Relaxed structures from a DFT study of N on Si's site near the interface of SiO2 on the polar faces of 4H-SiC

They can include metastable forms and reference structures, such as a clean host or a free molecule. Learned potentials proposed many of the starting structures, and made any amorphous part.

A periodic cell (C182H16NO126Si239, charge +1), relaxed in HSE06:
564
Lattice="10.6704 11.089 0 -11.524 11.089 0 -0.8096 0.6209 25.9901" pbc="T T T"
C 4.106 4.674 0.519
C 3.592 15.741 0.516
N 8.311 9.322 0.629
C 4.506 12.736 0.646
C 2.7 18.726 0.636
C 0.995 5.325 0.737
C -4.963 6.878 0.709
C 3.242 7.627 0.668
C -2.82 9.034 0.708
C 7.538 12.201 0.733
C -6.583 12.723 0.666
C 1.906 2.413 0.769
C -1.074 3.093 0.796
C -4.079 3.925 0.78
C -1.903 6.094 0.806
C 0.213 8.3 0.811
C -5.801 9.818 0.79
C 5.357 9.819 0.784
C -8.791 10.573 0.763
C 2.335 10.565 0.768
C -0.669 11.213 0.778
C 10.44 11.255 0.77
C -3.563 12.124 0.755
C 1.445 13.486 0.768
C -1.534 14.164 0.813
C -4.487 14.952 0.823
C 0.437 16.423 0.756
C -0.327 19.397 0.792
C 6.434 6.865 0.852
C -2.556 17.268 0.971
Si 2.776 5.868 1.195
Si -7.877 13.999 1.249
Si 3.189 13.996 1.24
Si 2.273 16.958 1.181
Si -6.247 8.092 1.339
Si -4.068 10.316 1.284
Si 7.066 10.396 1.252
Si 5.284 16.238 1.299
Si 1.426 19.921 1.341
Si -1.592 20.654 1.342
Si 0.619 3.606 1.397
Si -2.365 4.348 1.389
Si -0.215 6.6 1.447
Si -3.252 7.329 1.351
Si 4.966 8.09 1.376
Si 1.929 8.823 1.362
Si -1.106 9.502 1.382
Si -7.071 11.041 1.373
Si 4.054 11.048 1.361
Si -10.055 11.781 1.39
Si 1.038 11.755 1.389
Si -4.931 13.236 1.389
Si 6.162 13.302 1.352
Si 0.16 14.676 1.406
Si -5.758 16.184 1.352
Si -1.459 1.411 1.5
Si -1.896 12.449 1.518
Si -2.822 15.353 1.492
Si -0.737 17.715 1.48
C -3.747 17.966 1.552
C -3.663 18.321 3.031
C 2.756 5.841 3.137
C 2.304 16.931 3.127
C -3.228 7.32 3.233
C -6.236 8.072 3.22
C 4.881 8.065 3.231
C 1.913 8.805 3.242
C -4.068 10.305 3.199
C 7.047 10.305 3.161
C -7.072 11.031 3.248
C 4.041 11.035 3.237
C 6.165 13.244 3.235
C -7.906 13.983 3.172
C 3.188 13.987 3.164
C -5.803 16.177 3.226
C 5.289 16.203 3.197
C 1.454 19.894 3.225
C -1.562 20.607 3.22
C 0.62 3.615 3.27
C -2.366 4.367 3.261
C -0.218 6.576 3.296
C -1.095 9.517 3.262
C -10.064 11.76 3.264
C 1.044 11.754 3.265
C -1.922 12.465 3.348
C 9.173 12.488 3.331
C -4.934 13.225 3.265
C 0.186 14.692 3.276
C -2.794 15.408 3.323
C -0.662 17.653 3.305
Si 2.34 4.125 3.833
Si 4.443 6.334 3.841
Si 6.598 8.55 3.773
Si -4.516 8.566 3.839
Si 4.877 14.477 3.845
Si 1.91 15.212 3.828
Si 4.008 17.429 3.825
Si -1.962 18.876 3.836
Si 0.207 1.902 3.924
Si -0.655 4.849 3.895
Si -3.668 5.598 3.855
Si 1.499 7.073 3.861
Si -1.52 7.802 3.891
Si -7.507 9.304 3.866
Si 3.609 9.311 3.871
Si 0.62 10.023 3.885
Si -2.373 10.736 3.907
Si 8.72 10.761 3.891
Si -5.362 11.501 3.877
Si 5.747 11.516 3.852
Si -8.347 12.262 3.865
Si 2.76 12.266 3.858
Si -0.216 12.974 3.933
Si -3.231 13.683 3.93
Si 7.868 13.732 3.888
Si -6.226 14.452 3.871
Si -1.078 15.918 3.917
Si -4.103 16.627 3.877
Si 1.062 18.162 3.854
Si 0.171 21.114 3.867
C 2.342 4.122 5.738
C -3.662 5.595 5.743
C 4.452 6.337 5.731
C 1.494 7.071 5.75
C 6.608 8.548 5.684
C -4.515 8.561 5.735
C 5.746 11.5 5.74
C 4.882 14.467 5.74
C 1.913 15.21 5.734
C -4.084 16.684 5.747
C 4.017 17.429 5.725
C 1.056 18.16 5.742
C -1.964 18.889 5.726
C 0.197 1.898 5.793
C -0.657 4.849 5.77
C -1.517 7.804 5.77
C -7.502 9.3 5.756
C 3.612 9.301 5.757
C 0.621 10.025 5.775
C -2.377 10.746 5.784
C 8.721 10.758 5.764
C -5.361 11.496 5.762
C -8.346 12.257 5.762
C 2.758 12.258 5.757
C -0.228 12.98 5.801
C -3.232 13.705 5.794
C 7.867 13.723 5.765
C -6.215 14.46 5.758
C -1.084 15.931 5.78
C 0.179 21.113 5.759
Si 0.637 3.628 6.383
Si -2.374 4.362 6.371
Si 2.759 5.84 6.388
Si -0.219 6.577 6.372
Si -3.238 7.325 6.362
Si -6.221 8.063 6.37
Si 4.892 8.063 6.356
Si 1.909 8.795 6.391
Si -1.087 9.525 6.403
Si -4.086 10.268 6.402
Si 7.018 10.27 6.375
Si -7.069 11.019 6.395
Si 4.04 11.024 6.388
Si -10.051 11.753 6.4
Si 1.057 11.752 6.407
Si -1.945 12.471 6.399
Si 9.148 12.487 6.381
Si -4.945 13.212 6.394
Si 6.157 13.224 6.371
Si -7.918 13.975 6.397
Si 3.185 13.978 6.387
Si 0.215 14.71 6.388
Si -2.796 15.438 6.382
Si -5.803 16.193 6.368
Si 5.297 16.198 6.359
Si 2.329 16.93 6.383
Si -0.653 17.666 6.36
Si -3.663 18.414 6.358
Si 1.47 19.885 6.385
Si -1.526 20.616 6.381
C -2.369 4.356 8.245
C -0.212 6.58 8.244
C -3.238 7.331 8.234
C 4.892 8.063 8.25
C 9.147 12.477 8.248
C -2.797 15.443 8.25
C -5.799 16.197 8.242
C 5.295 16.2 8.238
C -0.646 17.673 8.233
C -3.665 18.419 8.226
C 0.643 3.626 8.256
C 2.759 5.839 8.279
C -6.215 8.062 8.261
C 1.909 8.796 8.276
C -1.086 9.532 8.282
C -4.085 10.275 8.288
C 7.012 10.273 8.267
C -7.067 11.017 8.287
C 4.036 11.02 8.28
C -10.049 11.755 8.286
C 1.053 11.757 8.291
C -1.947 12.473 8.263
C -4.947 13.208 8.268
C 6.152 13.212 8.251
C -7.914 13.97 8.288
C 3.185 13.973 8.281
C 0.216 14.714 8.259
C 2.327 16.93 8.275
C 1.474 19.885 8.272
C -1.519 20.618 8.264
Si -1.06 3.103 8.845
Si -1.936 6.114 8.823
Si -4.535 14.941 8.839
Si 6.562 14.945 8.83
Si -2.364 17.202 8.821
Si 1.051 5.344 8.912
Si -4.936 6.83 8.886
Si -7.912 7.565 8.914
Si 3.191 7.565 8.911
Si 0.199 8.298 8.901
Si -2.801 9.042 8.905
Si -5.792 9.78 8.924
Si 5.309 9.782 8.914
Si -8.769 10.519 8.915
Si 2.334 10.521 8.915
Si -0.662 11.261 8.912
Si -3.651 12.001 8.922
Si 7.445 12.003 8.906
Si -6.646 12.735 8.946
Si 4.455 12.739 8.937
Si -9.619 13.486 8.925
Si 1.483 13.488 8.926
Si -1.484 14.189 8.852
Si -7.493 15.693 8.92
Si 3.604 15.696 8.915
Si 0.622 16.435 8.906
Si -5.361 17.918 8.884
Si -0.233 19.389 8.895
Si -3.231 20.133 8.895
Si -1.095 22.351 8.899
C -1.046 3.09 10.702
C -1.935 6.119 10.668
C -1.472 14.179 10.707
C -4.542 14.933 10.683
C 6.555 14.934 10.678
C -2.363 17.208 10.665
C 1.051 5.339 10.816
C -4.933 6.829 10.78
C -7.906 7.566 10.816
C 3.195 7.566 10.813
C 0.195 8.292 10.787
C -2.801 9.043 10.795
C -5.789 9.781 10.824
C 5.309 9.782 10.816
C -8.772 10.521 10.8
C 2.329 10.523 10.799
C -11.768 11.27 10.788
C -0.667 11.271 10.798
C -3.646 12.008 10.826
C 7.449 12.008 10.814
C -9.618 13.495 10.826
C 1.481 13.497 10.827
C -7.487 15.694 10.821
C 3.61 15.697 10.817
C 0.622 16.431 10.812
C -5.359 17.917 10.776
C -0.235 19.382 10.781
C -3.231 20.132 10.787
C -6.646 12.735 10.869
C 4.452 12.738 10.861
Si -2.366 4.352 11.086
Si -2.793 15.441 11.089
Si -1.512 1.422 11.447
Si -5.327 5.091 11.384
Si -0.259 6.559 11.395
Si -3.216 7.296 11.386
Si -9.202 8.796 11.415
Si 1.898 8.798 11.415
Si -1.083 9.54 11.395
Si -4.078 10.276 11.44
Si 7.018 10.279 11.435
Si -10.055 11.761 11.404
Si 1.046 11.763 11.406
Si 6.178 13.251 11.445
Si -5.754 16.179 11.385
Si 2.336 16.931 11.449
Si -0.686 17.649 11.392
Si -3.644 18.386 11.381
Si -1.513 20.629 11.388
Si 0.601 3.618 11.455
Si 2.764 5.842 11.45
Si -6.197 8.058 11.463
Si 4.901 8.059 11.459
Si -7.078 10.994 11.482
Si 4.023 10.997 11.476
Si -1.937 12.512 11.454
Si -4.92 13.25 11.451
Si -7.926 13.987 11.501
Si 3.174 13.99 11.498
Si 0.176 14.71 11.455
C -2.358 4.336 12.808
C -2.785 15.425 12.81
C -5.28 5.079 13.261
C -0.286 6.529 13.293
C -3.196 7.266 13.279
C -9.22 8.792 13.288
C 1.878 8.794 13.287
C -1.08 9.555 13.261
C -4.077 10.277 13.325
C 7.017 10.28 13.323
C -10.05 11.763 13.259
C 1.05 11.765 13.26
C -5.707 16.168 13.261
C -0.713 17.618 13.289
C -3.625 18.356 13.273
C -1.51 20.644 13.254
C -1.516 1.449 13.42
C 0.562 3.623 13.405
C 2.784 5.857 13.352
C -6.178 8.052 13.402
C 4.919 8.054 13.397
C -7.079 10.977 13.403
C 4.021 10.979 13.397
C -1.941 12.54 13.426
C -4.904 13.265 13.378
C 6.194 13.266 13.373
C 0.137 14.714 13.405
C 2.356 16.945 13.351
C -7.944 14.008 13.46
C 3.156 14.01 13.456
Si -0.905 4.79 13.838
Si -3.46 5.433 13.785
Si -1.502 7.811 13.843
Si -1.331 15.88 13.839
Si -3.887 16.524 13.785
Si -1.93 18.9 13.836
Si -2.742 2.879 13.866
Si -6.542 6.295 13.917
Si 4.555 6.297 13.914
Si 1.42 7.07 13.89
Si -10.482 10.042 13.877
Si 0.619 10.045 13.881
Si -2.368 10.773 13.926
Si 8.728 10.772 13.922
Si -3.169 13.969 13.87
Si 0.993 18.157 13.89
Si 0.222 1.869 13.988
Si 2.244 4.196 14.039
Si -4.432 8.523 13.959
Si 6.663 8.525 13.953
Si -7.543 9.212 14.033
Si 3.556 9.214 14.028
Si -5.354 11.516 13.964
Si 5.741 11.521 13.966
Si -8.367 12.233 13.961
Si 2.735 12.236 13.956
Si -0.201 12.961 13.988
Si -6.176 14.502 13.956
Si 4.922 14.503 13.955
Si 1.819 15.285 14.039
C -2.379 4.403 15.124
C -2.805 15.495 15.126
H 1.262 7.142 15.337
H 0.833 18.226 15.337
O -6.305 6.157 15.544
O 4.797 6.164 15.541
O -1.557 7.942 15.472
O -10.432 10.207 15.52
O 0.673 10.217 15.525
O -1.986 19.028 15.464
O 0.42 1.649 15.647
O -4.101 8.56 15.588
O 6.992 8.56 15.582
O -7.771 8.937 15.649
O 3.328 8.94 15.644
O -2.36 10.512 15.555
O 8.736 10.508 15.551
O -5.454 11.534 15.579
O 5.627 11.554 15.583
O -8.581 12.111 15.59
O 2.529 12.118 15.584
O 0.004 12.749 15.646
O -6.01 14.72 15.584
O 5.086 14.718 15.584
O 1.989 4.491 15.653
O 1.565 15.574 15.655
Si -2.605 9.003 16.124
Si -3.035 20.087 16.117
H -2.396 4.444 16.209
Si -10.004 11.623 16.215
Si 1.106 11.636 16.213
H -2.823 15.537 16.211
Si -6.337 16.005 16.51
Si 4.757 16 16.514
H -0.711 1.756 17.083
Si 2.401 5.143 17.087
O 2.445 6.757 17.082
Si -8.015 8.245 17.112
Si 3.074 8.255 17.107
Si -5.297 11.838 17.143
Si 5.776 11.864 17.148
H -1.122 12.874 17.078
Si 1.974 16.224 17.092
O 2.024 17.839 17.084
O -4.069 12.866 17.326
O 7.007 12.89 17.329
O -7.645 15.664 17.393
O 3.452 15.655 17.4
O -4.827 5.281 17.645
O -5.255 16.367 17.646
O -2.336 8.956 17.691
O -6.632 12.546 17.741
O -2.769 20.026 17.683
O -6.557 8.193 17.795
O 4.525 8.208 17.8
O -9.893 11.477 17.816
O 1.235 11.507 17.814
O 4.444 12.577 17.756
O -1.096 1.546 17.943
O -5.021 10.407 17.86
O 6.052 10.43 17.863
O -1.497 12.657 17.94
O -9.016 9.09 18.065
O 2.076 9.106 18.055
O 1.515 4.6 18.326
O 1.078 15.691 18.329
Si -2.912 13.246 18.386
Si 8.175 13.269 18.379
O -2.362 3.799 18.5
O -2.82 14.867 18.535
Si -5.512 9.074 18.64
Si 5.573 9.089 18.639
O -2.135 6.493 18.7
O -2.58 17.57 18.735
Si -2.69 7.998 18.937
Si -9.624 10.311 18.938
Si 1.489 10.333 18.931
Si -3.142 19.08 18.933
O -4.752 19.171 19.029
O -4.301 8.087 19.053
Si -6.97 13.304 19.134
Si -5.207 5.053 19.244
Si 4.12 13.336 19.157
Si -5.661 16.13 19.238
O -8.532 13.689 19.257
O 2.567 13.746 19.333
O -6.047 14.575 19.407
O 5.064 14.593 19.423
Si -2.384 5.089 19.479
Si -2.848 16.164 19.506
Si 1.902 3.715 19.64
H -6.253 5.955 19.718
O 0.084 10.039 19.657
Si 1.438 14.84 19.673
H -6.716 17.026 19.701
O -0.35 21.092 19.683
O -3.332 12.522 19.773
O 7.74 12.596 19.784
O -6.229 9.562 19.988
O 4.88 9.574 20.002
O -3.86 5.243 20.123
O -4.328 16.329 20.136
O 0.547 3.024 20.191
O -8.585 10.661 20.151
O 2.527 10.67 20.152
O 0.087 14.117 20.199
O -2.01 8.584 20.268
O -6.565 12.256 20.286
O 4.536 12.276 20.294
O -2.498 19.705 20.261
O -1.291 4.874 20.645
Si -7.04 10.768 20.663
Si 4.071 10.786 20.671
O -1.776 15.932 20.687
Si -0.973 9.684 20.823
Si -1.455 20.794 20.822
O 2.478 4.65 20.865
O 1.929 15.823 20.899
Si -0.487 3.625 21.292
O -1.836 10.956 21.329
O 9.241 11.01 21.294
Si -2.845 12.225 21.275
Si 8.256 12.295 21.274
Si -0.964 14.674 21.309
O -1.533 2.49 21.738
O -1.992 13.524 21.747
O 1.129 6.706 21.764
O 0.433 17.767 21.858
O -0.167 9.024 22.072
O -0.748 20.126 22.119
Si 1.718 5.249 22.168
O -6.588 10.679 22.219
O 4.537 10.708 22.227
O -4.172 11.998 22.196
O 6.937 12.071 22.212
Si 1.139 16.353 22.218
O 0.458 4.242 22.484
O -0.052 15.271 22.529
Si 0.287 7.652 22.768
Si -0.37 18.753 22.851
Si -5.474 11.52 23.054
Si 5.632 11.583 23.058
O -1.044 6.833 23.237
O -1.747 18.017 23.381
O 2.635 5.499 23.49
O 2.04 16.633 23.537
O -6.286 12.665 23.828
O 4.799 12.72 23.82
O 1.278 7.907 24.039
O -2.245 4.519 24.125
O -2.792 15.576 24.147
O 0.639 19.044 24.093
O 3.617 14.813 24.228
O -1.322 2.097 24.332
O -6.062 6.006 24.325
O -7.208 8.186 24.29
O -4.445 8.252 24.307
O -8.732 10.132 24.342
O -4.939 10.656 24.3
O 6.176 10.733 24.315
O -11.077 11.324 24.332
O -7.305 14.821 24.29
O 2.427 10.116 24.369
O -2.393 10.397 24.36
O 0.004 11.253 24.359
O -8.864 12.706 24.388
O 2.202 12.662 24.372
O -1.775 13.149 24.359
O -6.35 17.126 24.386
O -4.732 19.44 24.392
O -2.769 21.525 24.357
Si -1.465 5.921 24.491
O 4.089 8.233 24.476
Si -7.763 16.3 24.62
Si 3.203 16.29 24.615
Si -2.129 17.015 24.584
Si 3.64 13.316 24.746
Si -5.813 7.528 24.832
Si -8.702 8.577 24.776
Si 2.533 8.57 24.816
Si -3.789 9.68 24.844
Si -7.405 13.31 24.767
Si 5.496 7.531 24.936
Si 7.349 9.814 24.884
Si 1.511 11.314 24.915
Si -9.582 11.359 24.91
Si -1.464 11.645 24.904
Si 9.662 11.702 24.898
Si -2.289 3.178 25.062
Si -2.763 14.223 25.075
O -0.064 5.689 25.318
O 7.033 13.285 25.348
O -0.691 16.845 25.348
O -2.499 6.818 25.369
O -4.096 13.235 25.373
O -3.291 17.71 25.55
H 1.012 3.038 25.666
H -4.862 4.529 25.676
H -0.622 8.873 25.707
H -6.639 10.45 25.687
H 4.487 10.437 25.684
H 0.554 14.11 25.664
H -5.251 15.56 25.721
H -1.117 19.946 25.689
